compound & case & theory & remark & result \\
\hline
silicon (100)-(2×1) with a single chlorine on each dimer atom & etch step (*Si)2(*SiCl)SiCl + Cl2(g) → (*Si)2SiCl2 + *SiCl2 (Cl2 breaking the Si-Si dimer bond), 1.18 nm² cell & r2SCAN+rVV10 & - & length of the new Si-Cl bond in the product (shorter of two) 2.11 Å; length of the new Si-Cl bond in the product (longer of two) 2.11 Å \\
Hf0.75Zr0.25O2 with the monoclinic P21/c structure, Al acceptors on 12.5% of the cation sublattice, O-site vacancies (3.12%) providing charge compensation & stress-free, one quasi-random Hf21Zr7Al4O62 cell & r2SCAN+rVV10 & - & Al effective coordination number 5.2; mean bond distance of Al to its bonded neighbours 1.902 angstrom; Hf effective coordination number 6.3; mean bond distance of Hf to its bonded neighbours 2.105 angstrom; Zr effective coordination number 6.4; mean bond distance of Zr to its bonded neighbours 2.127 angstrom \\
interstitial Mg in amorphous Ta2O5 & charge +2, Fermi level at mid-gap, mean over cells' lowest sites & r²SCAN & not checked against measurements; a learned potential made the glass & E_sol vs. bulk Mg -4.67 eV; solution energy relative to a free Mg atom -6.38 eV \\
gaseous RhOI2 & name: diiodooxorhodium & CCSD(T)//ωB97X-D3(BJ) & not checked against measurements & ionization energy without geometry relaxation 9.06 eV; adiabatic IP (cation undergoes rearrangement) 9.53 eV; AEA 3.40 eV \\
bare silicon (001) wafer surface, 2×1 reconstructed & reaction AsH2C(CH3)3(g) → AsHC(CH3)3* + H* (dissociative adsorption; AsHC(CH3)3 goes to the Si atom and H to the Ge atom) at the two atoms of one dimer (bare Si and bare Ge), 2.36 nm² cell & HSE06-D3(BJ)//r2SCAN+rVV10 & r2SCAN+rVV10 missed its lab check on barriers & forward reaction barrier from the adsorbed state 0.84 eV; apparent barrier referenced to separated reactants -0.97 eV; reverse activation barrier E_a(rev) 1.34 eV \\
bare ruthenium(0001) & reaction Ru(EtCp)2 → C14H17Ru* + H* (by C-H scission; Ru(EtCp)2 = bis(ethylcyclopentadienyl)ruthenium) at a full inhibitor layer of benzotriazole (bound by benzotriazole → C6H5N3*; 1.9 per nm²), less one molecule per cell,, 1.57 nm² cell & r2SCAN+rVV10 & - & reacting C-H distance at the transition state 1.41 angstrom; reacting H-Ru distance at the transition state 1.67 angstrom; reacting C-Ru distance at the transition state 2.12 angstrom \\
gaseous BCl2(NH3) & name: amminedichloroboron & binary-encounter-Bethe (BEB) theory on Hartree-Fock orbitals with an ωB97M-V threshold & not checked against measurements & total ionization cross section at an incident electron energy of 8 eV 0.259 Å²; total ionization cross section at an incident electron energy of 10 eV 0.630 Å²; total ionization cross section at an incident electron energy of 12 eV 1.02 Å²; total ionization cross section at an incident electron energy of 15 eV 2.52 Å²; total ionization cross section at an incident electron energy of 20 eV 5.07 Å²; total ionization cross section at an incident electron energy of 30 eV 8.57 Å² \\
Gd,Sc-codoped t-ZrO2 (P42/nmc) with 6.25% Gd and 6.25% Sc on the cation sublattice and 3.12% of O sites vacant for charge compensation & stress-free, one quasi-random Zr28Gd2Sc2O62 cell & r2SCAN+rVV10 & not checked against measurements & B_VRH 188 GPa; shear modulus G (VRH) 57 GPa \\